Computed values

VFe$_4$Al$_3$ [P4/mmm, #123], neutral Al vacancy ($\mathrm{Vac_{Al}}$) (site 1 of 2), 32 atoms per supercell by DFT-PBEsol → N(E) within ~0.4 eV of E$_F$ 0.766 states/eV per atom, near-E$_F$ spin polarization -46.22 %, net spin magnetic moment per cell 9.333 Bohr magnetons, largest atomic spin magnetic moment 1.254 Bohr magnetons
orthorhombic PtSi [Pnma, #62], substitutional Rh on the Pt site ($\mathrm{Rh_{Pt}}$), x_Rh = 12.5% by hybrid DFT (HSE06) → N(E) within ~0.4 eV of E$_F$ 0.180 states/eV per atom
Fe$_7$PtNi$_6$ [P4/mmm, #123], substitutional Co on the Fe site ($\mathrm{Co_{Fe}}$) (site 1 of 4), x_Co = 14.3% by AM05 → N(E) within ~0.4 eV of E$_F$ 0.879 states/eV per atom, near-E$_F$ spin polarization -46.25 %, net spin magnetic moment per cell 21.59 Bohr magnetons, largest atomic spin magnetic moment 2.593 Bohr magnetons
CaAg$_2$Ge$_2$ [I4/mmm, #139], neutral Ge antisite on the Ag site ($\mathrm{Ge_{Ag}}$), 25 atoms per supercell by mBEEF → N(E) within ~0.4 eV of E$_F$ 0.263 states/eV per atom
Ti$_7$CN$_6$ [C2/m, #12], neutral N vacancy ($\mathrm{V_{N}}$) (site 2 of 3), 42 atoms per supercell by HSEsol → N(E) within ~0.4 eV of E$_F$ 0.311 states/eV per atom
La$_3$Y$_2$Sn$_3$ [P6$_3$/mcm, #193], neutral La vacancy ($\mathrm{V_{La}}$), 32 atoms per supercell by DFT (r2SCAN) → N(E) within ~0.4 eV of E$_F$ 0.846 states/eV per atom
LaYPd$_2$ [P4/mmm, #123] by r²SCAN+rVV10 → N(E) within ~0.4 eV of E$_F$ 0.734 states/eV per atom
ordered Hf$_{0.5}$Ti$_{0.5}$SeTe [P3m1, #156] by rVV10 → N(E) within ~0.4 eV of E$_F$ 0.450 states/eV per atom